Relaxed structures from a DFT study of these cases:
- W on Ga's site with added F near the interface of amorphous HfO2 on amorphous InGaZnO4
- W on Ga's site near the interface of amorphous HfO2 on amorphous InGaZnO4

They can include metastable forms and reference structures, such as a clean host or a free molecule. Learned potentials proposed many of the starting structures, and made any amorphous part.

A periodic cell (Ga19Hf40In20O160WZn20, charge +3), relaxed in r2SCAN:
260
Lattice="11 0 0 0 11 0 0 0 26.3517" pbc="T T T"
O 7.949 1.079 0.065
O 6.085 8.428 0.107
In 1.74 9.32 0.281
O 4.439 5.74 0.429
O 5.216 0.129 0.517
Ga 0.842 4.342 0.73
O 3.472 8.284 0.678
O 10.349 5.584 0.837
Zn 5.239 2.074 1.028
In 9.617 2.11 0.96
O 0.21 7.95 1.138
O 7.663 9.794 1.519
O 7.205 5.441 1.61
Zn 6.985 7.5 1.582
In 4.871 9.58 1.848
In 1.903 1.044 1.944
In 9.709 9.53 1.888
O 0.754 10.29 1.888
O 0.728 2.829 1.993
O 1.841 5.372 1.989
Zn 7.272 0.609 2.055
O 3.66 2.176 2.229
Ga 9.004 5.501 2.207
In 3.647 6.611 2.188
O 8.778 7.444 2.318
O 6.6 2.424 2.425
Ga 0.674 6.787 2.509
O 9.247 0.857 2.692
O 9.219 3.664 2.655
Zn 6.185 4.254 2.772
O 5.37 7.739 2.781
Zn 2.955 3.807 2.9
O 3.229 10.455 2.862
O 2.025 7.834 3.14
O 5.875 10.85 3.416
O 4.544 4.898 3.464
O 10.468 5.926 3.634
Ga 1.65 9.619 3.597
Zn 4.278 0.963 3.721
In 0.096 3.842 3.807
Zn 8.122 2.458 3.856
O 10.318 9.261 3.954
O 1.23 0.6 4.113
O 7.655 5.918 4.527
In 9.094 7.571 4.515
In 10.182 0.358 4.591
O 1.997 3.992 4.593
In 5.779 7.099 4.727
Ga 6.835 10.325 4.864
O 3.672 6.766 4.994
O 7.254 8.587 5.023
O 10.208 2.607 5.204
O 6.839 3.165 5.171
O 8.171 0.601 5.269
O 3.744 1.74 5.409
O 2.053 9.397 5.472
In 3.669 4.74 5.565
Ga 7.271 4.765 5.913
In 2.02 0.63 6.083
Zn 5.426 2.137 6.105
Ga 2.986 7.962 6.15
O 5.64 5.551 6.349
O 5.961 0.046 6.36
O 9.909 7.479 6.469
O 10.953 10.72 6.482
Zn 0.374 8.767 6.688
O 4.72 8.441 6.776
Ga 10.636 3.013 6.944
Ga 7.705 0.953 7.079
O 0.074 4.723 7.428
O 1.812 7.387 7.437
O 8.306 4.893 7.451
Ga 4.838 10.122 7.469
O 0.997 1.89 7.633
O 3.288 4.383 7.605
Ga 9.769 6.048 7.558
Zn 5.551 6.935 7.718
O 3.124 10.752 7.725
O 9.166 2.147 7.761
O 6.424 2.181 7.783
Zn 1.756 5.54 8.038
O 8.388 10.585 8.129
In 10.362 0.354 8.381
O 7.131 7.304 8.765
O 0.525 9.488 8.8
In 7.795 3.403 8.937
O 5.677 10.377 9.112
Zn 2.066 2.192 9.17
Ga 2.284 9.957 9.191
Ga 4.215 4.452 9.259
O 4.519 6.358 9.261
O 10.198 6.615 9.322
In 7.546 9.188 9.341
Zn 5.486 1.386 9.484
O 3.947 2.612 9.668
O 3.565 8.813 9.868
O 6.096 4.42 10.029
Ga 10.82 8.264 9.986
O 2.385 5.342 10.109
O 2.186 0.382 10.312
O 10.111 0.868 10.339
O 7.122 1.913 10.349
Ga 3.149 7.055 10.444
In 6.318 6.507 10.557
O 9.248 8.99 10.64
O 8.94 3.926 10.67
Ga 9.587 5.643 10.78
Ga 4.817 9.84 10.807
O 1.389 2.698 10.969
O 1.339 7.887 11.005
O 6.25 8.731 11.263
In 8.379 0.675 11.367
O 4.973 0.492 11.52
Zn 0.656 0.687 11.481
Ga 1.684 4.378 11.63
O 8.171 6.452 11.633
In 3.381 1.811 11.691
Zn 6.797 3.368 11.728
O 10.993 5.21 11.884
O 4.533 6.752 11.897
O 3.435 3.925 12.251
In 9.878 3.252 12.533
O 3.087 9.24 12.521
In 8.687 8.38 12.625
O 0.351 9.917 12.631
O 7.927 2.161 12.913
W 1.483 8.492 12.936
O 10.729 1.458 13.049
Ga 4.394 5.259 12.962
O 8.223 10.445 12.98
O 6.158 4.56 13.167
O 2.063 6.68 13.243
Zn 5.566 8.145 13.151
O 10.611 7.579 13.29
O 2.647 0.992 13.456
O 1.025 3.856 13.627
Zn 7.697 5.798 13.758
O 7.248 7.637 13.906
Zn 10.086 10.77 13.932
O 9.309 4.68 13.955
Hf 0.292 5.775 14.091
Zn 3.488 10.371 14.262
Hf 1.272 2.022 14.531
Hf 7.242 1.043 14.586
O 4.587 8.655 14.739
O 5.447 2.215 14.814
O 4.346 5.594 14.798
O 1.78 8.756 14.805
Hf 5.659 4.135 15.371
O 8.695 10.862 15.409
O 0.45 0.237 15.454
O 10.57 2.618 15.595
Hf 3.273 7.245 15.591
O 5.887 10.89 15.642
O 1.703 5.92 15.675
O 8.028 2.405 15.804
O 10.207 6.006 15.825
O 7.267 5.194 15.88
O 2.549 2.544 15.962
Hf 9.293 4.163 16.064
O 3.212 10.779 16.146
Hf 4.46 1.367 16.534
Hf 9.725 1.081 16.588
Hf 5.793 9.099 16.65
Hf 1.235 9.834 16.812
O 4.785 3.595 17.017
O 7.447 8.1 17.012
O 4.633 7.495 17.112
O 10.703 8.289 17.112
O 2.22 7.961 17.239
O 0.163 4.241 17.384
Hf 0.577 6.428 17.352
Hf 2.066 3.45 17.722
O 10.556 10.694 17.839
O 8.73 4.694 17.891
Hf 7.299 6.058 17.893
O 5.836 1.33 18.018
Hf 9.073 8.874 18.183
O 9.416 2.054 18.308
O 3.454 2.045 18.38
O 2.215 10.328 18.441
O 2.233 5.327 18.487
O 5.228 9.686 18.508
O 8.046 10.586 18.502
O 6.059 5.023 18.894
O 1.053 2.311 18.979
Hf 3.452 8.497 18.971
Hf 5.323 3.126 19.094
Hf 10.215 3.778 19.249
O 8.363 7.202 19.177
O 10.753 6.053 19.259
Hf 9.741 0.501 19.712
O 1.55 7.974 19.739
Hf 6.377 0.216 19.772
Hf 2.628 0.814 19.828
O 9.966 9.215 19.975
O 6.934 2.449 20.136
O 3.925 6.97 20.197
O 4.662 1.245 20.446
O 8.777 4.683 20.389
Hf 1.61 5.992 20.352
O 3.256 9.875 20.599
O 0.625 0.235 20.676
O 4.359 3.87 20.731
O 9.819 2.281 20.782
O 0.596 4.211 20.816
Hf 9.373 6.531 20.909
O 8.155 0.194 20.957
Hf 0.706 9.204 21.153
O 6.053 9.848 21.422
O 2.403 2.046 21.485
Hf 7.699 3.53 21.675
Hf 4.576 5.698 21.735
O 0.184 7.081 21.745
O 8.079 7.782 21.834
Hf 0.506 2.386 21.901
O 6.551 5.244 22.043
O 2.504 5.893 22.141
Hf 4.254 2.362 22.348
Hf 4.229 9.365 22.358
Hf 7.978 9.729 22.379
O 2.138 8.742 22.602
O 10.14 9.553 22.6
O 8.946 5.489 22.774
O 4.129 0.289 22.903
O 6.282 2.486 22.879
O 5.048 7.433 22.913
O 8.857 2.83 23.226
O 4.179 4.281 23.233
O 0.639 0.861 23.473
Hf 7.28 6.697 23.463
Hf 1.541 7.023 23.506
O 0.512 3.453 23.584
O 8.55 0.085 24.014
O 7.221 8.746 24.056
Hf 9.729 4.406 24.348
O 3.325 2.148 24.356
Hf 10.449 10.449 24.414
Hf 7.434 1.977 24.538
O 4.023 9.319 24.545
O 6.166 0.348 24.608
O 0.096 6.047 24.579
O 2.974 6.395 24.74
O 5.885 5.895 24.784
O 0.644 8.653 24.913
Hf 4.177 0.303 24.968
Hf 1.244 2.063 25.031
O 8.512 6.378 25.143
Hf 3.979 4.366 25.221
Hf 4.614 7.46 25.327
O 8.201 3.658 25.502
O 5.543 3.144 25.799
Hf 7.314 10.024 25.775
O 10.726 3.303 25.936
Hf 10.152 7.276 25.858
O 9.312 9.243 25.885
O 10.855 0.772 25.961
O 2.253 3.716 26.049
O 2.42 0.393 26.166
Zn 6.815 4.842 26.167

A periodic cell (Ga19Hf40In20O160WZn20, charge +3), relaxed in r2SCAN:
260
Lattice="11 0 0 0 11 0 0 0 26.3517" pbc="T T T"
O 7.949 1.095 0.075
O 6.078 8.435 0.122
In 1.734 9.324 0.294
O 4.42 5.752 0.442
O 5.214 0.137 0.532
Ga 0.819 4.35 0.737
O 3.465 8.289 0.695
O 10.331 5.589 0.844
Zn 5.23 2.084 1.05
In 9.619 2.11 0.981
O 0.203 7.953 1.149
O 7.655 9.807 1.53
O 7.192 5.442 1.625
Zn 6.972 7.498 1.596
In 9.698 9.532 1.901
In 4.864 9.585 1.86
O 0.743 10.293 1.897
In 1.891 1.047 1.952
O 0.709 2.829 1.995
O 1.825 5.373 1.999
Zn 7.265 0.619 2.067
O 3.646 2.178 2.24
Ga 8.992 5.507 2.218
In 3.637 6.613 2.212
O 8.767 7.451 2.324
O 6.597 2.428 2.437
Ga 0.665 6.791 2.521
O 9.242 0.859 2.708
O 9.21 3.67 2.665
Zn 6.188 4.255 2.812
O 5.362 7.744 2.797
Zn 2.941 3.81 2.904
O 3.218 10.457 2.869
O 2.014 7.837 3.151
O 5.863 10.855 3.424
O 4.53 4.893 3.47
O 10.455 5.931 3.643
Ga 1.639 9.622 3.606
Zn 4.264 0.964 3.732
In 0.085 3.847 3.815
Zn 8.123 2.458 3.874
O 10.313 9.262 3.963
O 1.222 0.605 4.122
O 7.644 5.928 4.532
In 9.089 7.574 4.527
In 10.177 0.359 4.605
O 1.985 3.992 4.599
In 5.771 7.117 4.748
Ga 6.829 10.332 4.868
O 3.66 6.764 4.989
O 7.254 8.597 5.03
O 10.194 2.612 5.21
O 6.819 3.183 5.16
O 8.164 0.61 5.276
O 3.737 1.744 5.418
O 2.046 9.399 5.476
In 3.662 4.738 5.567
Ga 7.262 4.774 5.918
In 2.017 0.628 6.091
Zn 5.423 2.138 6.108
Ga 2.974 7.959 6.147
O 5.954 0.045 6.365
O 5.631 5.558 6.353
O 9.901 7.48 6.48
O 10.948 10.718 6.492
Zn 0.366 8.766 6.705
O 4.716 8.434 6.765
Ga 10.63 3.015 6.949
Ga 7.703 0.945 7.09
O 0.068 4.724 7.441
O 8.306 4.89 7.449
O 1.807 7.385 7.439
Ga 4.831 10.114 7.467
O 0.993 1.89 7.631
O 3.283 4.384 7.604
Ga 9.764 6.051 7.573
Zn 5.532 6.932 7.731
O 3.117 10.739 7.727
O 9.167 2.143 7.768
O 6.426 2.18 7.779
Zn 1.752 5.539 8.049
O 8.39 10.581 8.138
In 10.363 0.354 8.392
O 7.126 7.294 8.763
O 0.515 9.482 8.808
In 7.796 3.401 8.932
O 5.679 10.363 9.103
Zn 2.062 2.186 9.167
Ga 2.277 9.942 9.196
Ga 4.214 4.44 9.257
O 4.509 6.349 9.273
O 10.183 6.62 9.338
In 7.546 9.175 9.342
Zn 5.491 1.375 9.48
O 3.946 2.595 9.643
O 3.566 8.801 9.859
O 6.096 4.412 10.01
Ga 10.819 8.265 10.013
O 2.37 5.336 10.105
O 2.185 0.371 10.312
O 7.134 1.894 10.337
O 10.117 0.869 10.352
Ga 3.129 7.049 10.452
In 6.319 6.496 10.556
O 8.917 3.928 10.686
O 9.24 8.998 10.656
Ga 9.583 5.641 10.797
Ga 4.815 9.827 10.796
O 1.379 2.684 10.961
O 1.343 7.888 11.011
O 6.245 8.719 11.259
In 8.38 0.651 11.364
O 4.982 0.479 11.503
Zn 0.662 0.679 11.493
Ga 1.685 4.36 11.627
O 8.169 6.46 11.646
In 3.384 1.787 11.672
Zn 6.845 3.354 11.705
O 10.992 5.191 11.889
O 4.534 6.734 11.9
O 3.458 3.893 12.182
In 9.887 3.241 12.544
O 3.101 9.229 12.527
In 8.686 8.382 12.646
O 0.355 9.911 12.63
O 7.958 2.142 12.906
Ga 4.432 5.198 12.907
W 1.498 8.489 12.974
O 8.218 10.447 12.999
O 10.765 1.464 13.075
O 6.201 4.541 13.124
Zn 5.54 8.129 13.133
O 2.065 6.678 13.241
O 10.612 7.57 13.297
O 2.666 0.997 13.456
O 1.079 3.868 13.622
Zn 7.711 5.806 13.759
O 7.222 7.647 13.913
Zn 10.133 10.768 13.943
O 9.338 4.687 13.96
Hf 0.313 5.773 14.097
Zn 3.489 10.37 14.264
Hf 1.315 2.041 14.543
Hf 7.283 0.997 14.575
O 4.325 5.453 14.736
O 4.559 8.644 14.745
O 5.481 2.159 14.788
O 1.769 8.765 14.814
Hf 5.71 4.082 15.325
O 8.76 10.848 15.413
O 0.5 0.257 15.482
O 10.616 2.648 15.611
Hf 3.417 7.131 15.615
O 5.932 10.846 15.643
O 1.744 5.929 15.693
O 8.063 2.385 15.783
O 7.299 5.184 15.817
O 10.245 6.009 15.841
O 2.591 2.584 15.978
Hf 9.29 4.181 16.074
O 3.216 10.824 16.136
Hf 4.515 1.351 16.543
Hf 9.772 1.095 16.581
Hf 5.854 9.005 16.578
Hf 1.311 9.842 16.807
O 5.035 7.123 16.86
O 7.579 8.16 16.937
O 4.933 3.534 17.006
O 2.476 7.998 17.247
O 10.834 8.293 17.15
O 0.142 4.253 17.421
Hf 0.624 6.415 17.358
Hf 2.037 3.434 17.735
Hf 7.189 6.102 17.828
O 10.565 10.686 17.847
O 8.666 4.724 17.873
O 5.835 1.264 18.063
Hf 9.12 8.876 18.168
O 9.411 2.061 18.3
O 3.479 2.1 18.398
O 5.195 9.52 18.401
O 2.229 5.318 18.496
O 2.237 10.365 18.463
O 8.064 10.565 18.564
O 6.064 5.024 18.933
O 1.052 2.25 18.966
Hf 5.34 3.13 19.105
O 8.31 7.208 19.132
Hf 3.435 8.574 19.088
Hf 10.155 3.806 19.25
O 10.733 6.074 19.256
Hf 9.749 0.513 19.707
O 1.52 7.989 19.742
Hf 6.423 0.255 19.826
Hf 2.618 0.862 19.834
O 9.953 9.166 20.004
O 6.944 2.429 20.156
O 3.904 6.976 20.223
O 8.746 4.711 20.39
Hf 1.587 6.001 20.362
O 4.658 1.254 20.467
O 3.253 9.915 20.643
O 0.606 0.23 20.694
O 4.372 3.871 20.748
O 9.806 2.301 20.77
O 0.588 4.205 20.782
Hf 9.337 6.572 20.87
O 8.183 0.213 20.997
Hf 0.67 9.202 21.179
O 6.05 9.87 21.433
O 2.386 2.065 21.503
Hf 7.694 3.554 21.698
Hf 4.562 5.699 21.747
O 0.161 7.075 21.751
O 8.05 7.792 21.839
Hf 0.482 2.401 21.908
O 6.533 5.253 22.067
O 2.481 5.881 22.148
Hf 4.247 2.37 22.361
Hf 4.226 9.376 22.403
Hf 7.975 9.733 22.397
O 2.139 8.737 22.609
O 10.129 9.543 22.629
O 8.926 5.489 22.767
O 4.128 0.304 22.93
O 6.28 2.499 22.89
O 5.039 7.443 22.93
O 8.865 2.831 23.222
O 4.167 4.288 23.247
O 0.62 0.873 23.482
Hf 7.268 6.702 23.474
Hf 1.529 7.02 23.512
O 0.504 3.471 23.585
O 8.548 0.092 24.03
O 7.214 8.757 24.071
Hf 9.712 4.428 24.349
O 3.311 2.161 24.373
Hf 10.444 10.457 24.436
Hf 7.443 1.976 24.539
O 6.162 0.361 24.623
O 0.089 6.053 24.593
O 4.019 9.334 24.569
O 2.964 6.404 24.746
O 5.877 5.907 24.804
O 0.638 8.66 24.925
Hf 4.171 0.324 24.993
Hf 1.229 2.077 25.036
O 8.511 6.389 25.14
Hf 3.959 4.374 25.234
Hf 4.604 7.463 25.349
O 8.17 3.679 25.479
O 5.514 3.157 25.824
Hf 7.305 10.034 25.791
O 10.701 3.31 25.938
Hf 10.145 7.286 25.869
O 9.305 9.252 25.9
O 10.853 0.779 25.976
O 2.23 3.728 26.056
O 2.412 0.399 26.178
Zn 6.787 4.836 26.189

A periodic cell (Ga19Hf40In20O160WZn20, charge +3), relaxed in r2SCAN:
260
Lattice="11 0 0 0 11 0 0 0 26.3517" pbc="T T T"
O 7.877 1.052 0.069
O 6.053 8.414 0.105
In 1.725 9.33 0.232
O 4.389 5.705 0.439
O 5.196 0.087 0.467
Ga 0.875 4.347 0.714
O 3.437 8.278 0.664
In 9.546 2.162 0.886
O 10.39 5.608 0.879
Zn 5.232 2.019 0.978
O 0.217 7.968 1.13
O 7.645 9.773 1.54
O 7.197 5.452 1.647
Zn 6.988 7.518 1.577
In 4.848 9.568 1.822
In 1.897 1.048 1.904
In 9.706 9.545 1.865
O 0.749 10.299 1.86
O 0.756 2.84 1.975
O 1.845 5.363 2.002
Zn 7.265 0.591 2.072
O 3.668 2.166 2.196
Ga 9.005 5.516 2.216
In 3.628 6.613 2.172
O 8.782 7.45 2.325
O 6.588 2.416 2.38
Ga 0.657 6.777 2.487
O 9.227 3.675 2.619
O 9.237 0.897 2.667
Zn 6.152 4.229 2.735
O 5.354 7.734 2.77
O 3.218 10.459 2.834
Zn 2.955 3.794 2.875
O 2.007 7.817 3.152
O 5.862 10.84 3.413
O 4.543 4.885 3.47
O 10.466 5.93 3.65
Ga 1.644 9.616 3.563
Zn 4.268 0.961 3.697
Zn 8.138 2.463 3.791
In 0.104 3.843 3.767
O 10.32 9.277 3.938
O 1.232 0.604 4.092
O 7.668 5.918 4.541
In 9.105 7.583 4.516
In 10.194 0.371 4.572
O 1.999 3.959 4.584
In 5.794 7.049 4.685
Ga 6.83 10.304 4.852
O 3.701 6.748 5.005
O 7.243 8.564 5.03
O 6.89 3.133 5.143
O 8.19 0.562 5.25
O 10.224 2.625 5.183
O 3.767 1.736 5.402
O 2.081 9.412 5.437
In 3.66 4.714 5.545
Ga 7.3 4.733 5.9
In 2.036 0.616 6.052
Zn 5.472 2.108 6.065
Ga 3 7.971 6.12
O 5.976 0.041 6.352
O 5.647 5.466 6.367
O 9.917 7.51 6.479
O 10.973 10.72 6.486
Zn 0.403 8.782 6.675
O 4.72 8.437 6.783
Ga 10.69 3.053 6.903
Ga 7.757 0.966 7.04
O 8.368 4.882 7.415
O 1.819 7.419 7.407
O 0.115 4.749 7.463
Ga 4.83 10.129 7.452
O 1.036 1.906 7.583
O 3.278 4.37 7.601
Ga 9.8 6.07 7.556
Zn 5.603 6.936 7.648
O 9.24 2.151 7.727
O 3.113 10.735 7.72
O 6.486 2.196 7.753
Zn 1.789 5.602 8.1
O 8.431 10.639 8.141
In 10.421 0.395 8.389
O 7.19 7.261 8.69
In 7.918 3.391 8.907
O 0.573 9.524 8.853
Zn 2.166 2.309 9.035
Ga 4.488 4.364 9.037
O 5.636 10.332 9.091
O 4.581 6.272 9.203
In 7.482 9.199 9.198
Ga 2.346 9.983 9.238
O 10.203 6.679 9.341
Zn 5.59 1.304 9.439
O 4.051 2.609 9.532
O 6.225 4.401 9.928
Ga 10.741 8.356 9.974
O 3.536 8.805 10.022
O 2.168 5.622 10.125
O 2.233 0.43 10.328
O 7.235 1.918 10.302
O 10.149 0.893 10.371
Ga 3.324 7.013 10.413
In 6.393 6.489 10.504
O 9.074 3.945 10.625
O 9.184 9.097 10.622
O 1.411 2.79 10.811
Ga 9.673 5.667 10.8
O 6.429 8.741 11.09
Ga 4.839 9.82 11.078
O 1.136 8.003 11.223
In 8.389 0.607 11.337
O 5.111 0.624 11.373
Zn 0.72 0.894 11.472
In 3.457 1.858 11.543
Ga 1.688 4.438 11.539
O 8.215 6.428 11.64
Zn 6.748 3.244 11.695
O 4.606 6.699 11.844
O 3.479 3.968 12.025
O 0.025 5.267 11.985
In 8.194 8.487 12.419
In 9.771 3.226 12.515
O 4.041 9.338 12.725
O 0.388 10.041 12.731
O 7.914 2.102 12.921
Ga 4.497 5.17 12.861
W 0.937 8.357 13.035
O 8.237 10.487 13.044
O 10.793 1.57 13.125
O 6.199 4.467 13.092
O 2.68 1.06 13.293
Zn 5.318 8.114 13.435
O 1.978 6.717 13.457
O 10.403 7.578 13.468
O 1.229 3.835 13.583
Zn 7.729 5.767 13.715
O 7.063 7.572 13.827
O 9.396 4.623 13.999
Zn 10.091 10.89 13.957
Hf 0.32 5.515 14.209
Zn 3.464 10.431 14.151
Hf 1.453 2.043 14.527
Hf 7.338 1.055 14.701
O 4.269 5.554 14.673
O 1.782 8.823 14.695
O 5.598 2.293 15.121
Hf 3.003 7.126 15.346
O 4.635 8.277 15.295
O 0.577 0.308 15.467
Hf 5.646 4.268 15.455
O 8.855 10.958 15.471
O 7.332 5.218 15.632
O 5.976 10.841 15.675
O 8.355 2.434 15.755
O 2.856 2.642 15.863
O 0.031 2.833 15.872
O 1.688 5.594 15.855
O 10.24 6.021 15.884
O 3.227 10.788 16.005
Hf 9.155 4.31 16.237
Hf 9.953 1.22 16.613
Hf 4.474 1.274 16.579
Hf 5.825 9.053 16.783
Hf 1.238 9.803 16.78
O 7.494 8.06 16.938
O 2.343 7.89 17.109
O 10.766 8.284 17.131
O 5.354 4.337 17.357
Hf 1.761 3.408 17.506
Hf 0.571 6.439 17.488
O 10.861 4.361 17.654
O 10.5 10.658 17.81
O 5.038 7.428 17.86
O 5.84 1.505 18.027
O 8.271 4.685 17.964
Hf 6.73 6.158 18.205
Hf 9.012 8.783 18.166
O 9.294 2.016 18.322
O 3.454 2.317 18.276
O 2.238 10.319 18.347
O 5.077 9.964 18.475
O 7.943 10.44 18.543
O 1.001 2.02 18.639
O 2.092 5.198 18.56
Hf 3.527 8.534 19.041
Hf 5.208 3.242 19.182
O 8.099 7.235 19.237
Hf 9.831 3.796 19.337
O 10.566 6.175 19.312
Hf 9.672 0.432 19.676
Hf 2.547 0.881 19.717
O 5.819 5.33 19.722
O 1.642 7.813 19.671
Hf 6.312 0.287 19.765
O 9.975 9.058 19.957
O 6.834 2.518 20.17
O 4.551 1.299 20.367
Hf 1.378 5.813 20.404
O 8.609 4.79 20.53
O 0.53 0.21 20.619
O 4.257 7.62 20.646
O 3.003 9.959 20.603
O 0.412 4.075 20.721
O 9.698 2.223 20.773
O 4.156 3.85 20.8
O 8.102 0.2 20.928
Hf 9.247 6.68 20.951
Hf 0.774 9.163 21.066
O 2.266 2.042 21.392
O 5.984 9.943 21.424
Hf 4.669 5.74 21.616
O 0.154 7.054 21.746
Hf 7.53 3.549 21.76
Hf 0.378 2.263 21.902
O 7.914 7.845 21.867
O 2.547 5.963 21.997
Hf 4.125 2.357 22.34
O 6.515 5.217 22.29
Hf 4.18 9.248 22.263
Hf 7.895 9.795 22.401
O 2.083 8.712 22.594
O 10.084 9.576 22.558
O 4.029 0.242 22.837
O 6.16 2.432 22.881
O 8.96 5.647 22.856
O 5.087 7.403 23.082
O 4.15 4.308 23.217
O 8.718 2.905 23.264
O 0.609 0.833 23.453
O 0.42 3.423 23.529
Hf 1.533 6.992 23.478
Hf 7.251 6.737 23.566
O 8.519 0.125 24.014
O 7.252 8.775 24.113
O 3.268 2.133 24.303
Hf 9.699 4.425 24.357
Hf 10.398 10.43 24.381
O 3.961 9.277 24.501
O 6.124 0.31 24.563
Hf 7.312 1.996 24.588
O 0.093 6.033 24.594
O 2.95 6.355 24.713
Hf 4.128 0.249 24.87
O 5.888 5.855 24.876
O 0.617 8.633 24.882
Hf 1.211 2.069 25.012
Hf 4.006 4.352 25.188
O 8.489 6.347 25.261
Hf 4.582 7.433 25.311
O 8.254 3.598 25.625
O 5.579 3.068 25.723
Hf 7.272 10.029 25.793
O 10.8 0.805 25.925
O 10.751 3.345 25.921
Hf 10.158 7.28 25.869
O 9.304 9.252 25.903
O 2.267 3.695 26.019
O 2.386 0.394 26.116
Zn 6.884 4.852 26.198
